Calculated properties

Task: estimate the r2SCAN+rVV10 result for Sn(NMe2)4 adsorbed on bare Ir(111) (coverage 0.98 per nm², intact) (remark: partly dissociated, with a bond stretched by over 18%; at best metastable, as a reacted form is lower in r2SCAN+rVV10).
Answer: shortest Sn(adsorbate)-Ir(surface) bond length 2.77 Å, shortest N(adsorbate)-Ir(surface) bond length 2.11 Å, maximum adsorption-induced Sn–N bond length change 0.369 Å and maximum adsorption-induced C–N bond length change 0.010 Å